Compound & Symmetry & Case & Method & Remark & Result \\
\hline
V2AuS4 & Imm2 & neutral Au-on-S antisite (3-fold site), 35-atom cell & r²SCAN & - & N(E) within ~0.4 eV of EF 0.532 states/eV per atom \\
Rb2LiVCl6 & R-3m, no. 166 & - & GGA-PBEsol & - & N(E) within ~0.4 eV of EF 0.402 states/eV per atom; spin polarization P close to the Fermi level 100 %; largest single-site spin moment (m_max) 1.804 μB \\
RhCo4Pt3 & C2/m, no. 12 & - & r²SCAN & - & N(E) within ~0.2 eV of EF 0.713 states/eV per atom; spin polarization P close to the Fermi level -47.67 %; largest single-site spin moment (m_max) 2.144 μB \\
Nb3W4Mo4 & C2/m, no. 12 & - & PET-OMat-S (machine-learned potential) & - & G_VRH 96.65 GPa; Young's modulus E in the Hill approximation 256.4 GPa; Poisson's ratio (Voigt–Reuss–Hill average) 0.326; polycrystalline longitudinal sound velocity 5.418 km/s; aggregate shear-wave velocity VS 2.751 km/s; Debye temperature derived from elastic moduli 360.4 K \\
NbRu2Cu & P4/mmm, no. 123 & point defect Au_Ru, 1 out of 16 & r²SCAN & - & a 3.949 angstrom; c-axis length 3.619 angstrom; mean distance between the dopant and its 12 nearest neighbours 2.764 angstrom; lattice volume change on a per-atom basis 0.839 % \\
NiSeO3 & Pnma & (100) surface, 11.7 Å film & HSE06 & not the ground state & surface formation energy 0.52 J/m² \\
VMoSb4 & Cm, no. 8 & point defect As_Sb (next to 2 Mo, 3 Sb and 1 V), 1 out of 24 & r2SCAN+SOC & doubtful: it includes the strain energy of another functional's geometry & ΔE_sub -0.41 eV \\
Al5P2Sb3 & Imm2, no. 44 & - & GGA-PBEsol & - & reciprocal of the direction-averaged inverse hole effective mass 0.316 mₑ \\
AuSn3Sb & P21/c, no. 14 & (001) surface, 11.9-Å-thick slab & GGA-PBEsol & doubtful & N(E) within ~0.2 eV of EF 0.442 states/eV per atom \\
ZrBi & P213, no. 198 & - & HSE06 & - & calculated bandgap energy 0.00 eV \\
powellite (calcium molybdenum oxide) & - & point defect Ta_Mo, 1 out of 8 & LDA & - & net spin magnetisation per cell 0.939 μB; largest single-site spin moment (m_max) 0.104 μB \\
strontium oxyorthosilicate & P4/ncc, no. 130 & point defect Ga_Si, 1 out of 4 & GGA-PBEsol & - & net spin magnetisation per cell 1 μB; largest single-site spin moment (m_max) 0.209 μB \\
Mg4AlSn & P4/mmm, no. 123 & - & PET-MAD-S 1.6 (machine-learned potential) & - & elastic stiffness c44 31.13 GPa; Poisson's ratio (Voigt–Reuss–Hill average) 0.244; polycrystalline longitudinal sound velocity 5.367 km/s; aggregate shear-wave velocity VS 3.124 km/s; Debye temperature derived from elastic moduli 352.6 K \\
Sr2CaZn3Sn4 & C222, no. 21 & point defect Ba_Sr, 1 out of 6 & r2SCAN+rVV10 & - & N(E) within ~0.4 eV of EF 0.250 states/eV per atom \\
ZrVS4 & Pc, no. 7 & (010) surface, 12.0-Å-thick slab & HSE03 & - & valence band maximum below the vacuum level 6.12 eV \\
ZrRuAu2 & P4/mmm & neutral Au-on-Zr antisite, 32-atom cell & WC & doubtful & N(E) within ~0.4 eV of EF 0.433 states/eV per atom \\